First-principles data

MACE-MPA-0 (machine-learned potential) gives a substitutional Pt impurity at the Zn site (Pt_Zn) in zinc-blende ZnO (1-in-16 replacement) a substitution energy E_sub of 4.81 eV.